DFT results

low-density a-InGaZnO4 (ρ = 5.24 g/cm³), Ga atom (bonded to 4 O; 3.84 Å from the defect) at an O vacancy holding one H (charge -1; as H on metal; the missing O was bonded to 2 In and 1 Ga; nearest metals Ga at 1.8 Å, In at 2.2 Å, In at 2.5 Å, Ga at 3.2 Å and In at 3.5 Å) | r2SCAN (remark: not checked against measurements; a learned potential made the glass; metals trap two of the electrons, and in HSE06 such forms are almost never as stable as charge +1; includes a lasting rearrangement of the glass; without the cell's charged background, about 0.2 eV higher per unit of positive charge; with the core hole its sign may differ) | initial-state Ga 1s core-level binding energy shift relative to the Ga average in the defect-free film: 0.23 eV | initial-state contribution to the Ga 1s binding energy shift, referenced to the same atom with no defect present: -0.21 eV
wurtzite ZnO, C at the O position (C_O), neutral, 2 unpaired electrons | r2SCAN | C displacement from the ideal lattice site: 0.02 Å
the reaction Rh(CH2CHCCH2)* → Rh* + CH2CHCCH2* on Rh(111) | r2SCAN+rVV10//rev-vdW-DF2 (remark: this method puts whole depositions too far uphill; the slab's lower magnetic state isn't used) | reaction energy relative to isolated adsorbed species, without coadsorbate interactions: 0.25 eV
a-Al2O3 with a surface OH coverage of 7.2 per nm², reaction O-H* + Ru(tmm)(CO)3 → O-Ru(CO)3(tmm·H)* (Ru(tmm)(CO)3 = tricarbonyl(trimethylenemethane)ruthenium), 1.11 nm² cell | ωB97M-V//r2SCAN+rVV10 (remark: not checked against measurements; one patch of a glass that a learned potential made; the slab has a lower form) | ΔEr for forming the adsorbed products from the non-interacting reactants: -0.40 eV
pristine Al(111), surface Al atom (bonded to 9 Al, and to Zn of the adsorbate; 0.1 Å above the adsorbate-free surface's top heavy atom; one of 3 alike) beside reacted ZnEt2 (split into C2H5Zn (on Al) and C2H5 (on Al)), coverage 0.91 per nm² | PBEsol ΔSCF on r2SCAN+rVV10 geometries (remark: its lab check passed, but had no case like this; other products may be lower) | Al 2p3/2 core-electron binding energy (CEBE) from EF on a scale anchored to one measured line: 72.56 eV | Al 2p3/2 core-level shift with respect to the substrate line: -0.08 eV
gas-phase dissociative electron attachment e⁻ + pyridazine → C4H3N2 (SMILES [c]1ccnnc1) + H⁻ | PBE0-D3(BJ)//ωB97X-D3(BJ) (remark: not checked against measurements) | 0 K thermochemical threshold energy: 4.02 eV
zinc blende InP (F-43m), defect pair of a vacant In site and Si at the In position (Va_In–Si_In), charge -2, Cs symmetry, local vibrational mode: the 3rd highest of 6 found about its light atoms | r2SCAN (remark: further local modes may be missing) | Δω_harm (²⁸Si→³⁰Si at defect Si): -7.6 cm^-1
the gas-phase reaction InH2(NMe2) → InH + HNMe2 | ωB97M-V//PBE0-D3(BJ) (remark: not checked against measurements) | molar enthalpy of reaction, Δ_rH_m, at 298 K: 25.0 kJ/mol | ΔG_rxn at 298 K and 1 bar: -17 kJ/mol | ΔG_rxn at 500 K and 1 bar: -45 kJ/mol | ΔG_rxn at 700 K and 1 bar: -71 kJ/mol
bare W(110), reaction Si(nPr)(OMe)3 → Si(nPr)(OMe)2* + OMe* (Si(nPr)(OMe)3 = trimethoxy(propyl)silane), 1.13 nm² cell, gas at 10 Pa | transition-state theory on r2SCAN+rVV10 (remark: this method missed its lab check on sticking probabilities; the adsorbed molecule has a nearly broken bond) | lg(r_net / s⁻¹) per site, competing pathways excluded, T = 150 °C: 4.3 | lg(r_net / s⁻¹) per site, competing pathways excluded, T = 250 °C: 4.3 | lg(r_net / s⁻¹) per site, competing pathways excluded, T = 350 °C: 4.2 | lg(r_net / s⁻¹) per site, competing pathways excluded, T = 450 °C: 4.0
tetragonal P42/nmc Hf0.5Zr0.5O2 with Gd substituting 12.5% of the cation sites and charge-compensating vacancies on 3.12% of the O sites, stress-free, one quasi-random Hf14Zr14Gd4O62 cell | HSE06 (remark: the same calculation in r2SCAN+rVV10 missed its lab check; the tetragonal cell is distorted, and is tetragonal only on average; nearer to cubic than to tetragonal) | one third of the trace of the static dielectric tensor at fixed strain: 30.3 | smallest principal value of εr^S (static): 25.6 | ε2^S (static, ε1^S ≤ ε2^S ≤ ε3^S, principal values): 30.5 | largest principal low-frequency dielectric constant, clamped (fixed strain): 34.7
wurtzite Al0.75Sc0.25N co-doped with Ti on 8.33% of cation sites and C on 8.33% of anion sites, stress-free, one quasi-random Al32Sc12Ti4C4N44 cell | LDA | c-axis longitudinal speed of sound under open-circuit conditions: 8.61 km s⁻¹
NiAl(110) (clean surface), surface Al atom (bonded to 6 Ni and 4 Al, and to Br of the adsorbate; 0.1 Å above the adsorbate-free surface's top heavy atom; one of 2 alike) beside reacted SiBr4 (split into Br3Si (on Al and Ni) and Br (on Al and Ni)), coverage 1.08 per nm² | PBEsol ΔSCF on r2SCAN+rVV10 geometries (remark: its lab check passed, but had no case like this; its calibration, in a metal, may not carry over; other products may be lower) | Al 2p3/2 core-electron binding energy (CEBE) from EF on a scale anchored to one measured line: 72.79 eV
amorphous oxide with a metal composition of In:Ga:Zn = 4:2:3, O atom (bonded to 2 In and 1 Ga at 1.87 to 2.07 Å), defect-free, quenched sample 6 | r2SCAN (remark: such values missed their lab check; a learned potential made the glass) | ¹⁷O quadrupole coupling constant (C_Q): 5.93 MHz | ηQ: 0.29
C2H2 on amorphous SiO2 with 4.1 OH/nm², coverage 0.69 per nm², reacted: 1 of its C on 1 O, 1 of its C on 1 Si, inserted into a surface bond, and in the surface 1 Si-O bond opened | rev-vdW-DF2//r2SCAN+rVV10 (remark: the same calculation in r2SCAN+rVV10 missed its lab check; one small patch, and a learned potential made the glass; the surface is metastable, as it has a lower form; other products may be lower) | E_ads for reactive adsorption from the gas phase (negative if exothermic): -1.31 eV
H-passivated Si(110) with a single H bonded to every outermost Si atom, reaction SiH3Me → SiH2Me* + H* (opening one of the surface's Si-Si bonds; SiH3Me = methylsilane), 1.25 nm² cell | rev-vdW-DF2//r2SCAN+rVV10 (remark: r2SCAN+rVV10 missed its lab check on barriers) | reaction barrier from the adsorbed state: 2.48 eV | ETS relative to the separated reactants: 2.27 eV
gaseous CFCl2⁺, singlet, cation of: dichlorofluoromethyl radical | ωB97X-D3(BJ) | harmonic vibrational frequency of mode 1 of 6 (ascending order): 333 cm^-1 | harmonic vibrational frequency of mode 2 of 6 (ascending order): 451 cm^-1 | harmonic vibrational frequency of mode 3 of 6 (ascending order): 614 cm^-1 | harmonic vibrational frequency of mode 4 of 6 (ascending order): 675 cm^-1 | harmonic vibrational frequency of mode 5 of 6 (ascending order): 1187 cm^-1 | harmonic vibrational frequency of mode 6 of 6 (ascending order): 1414 cm^-1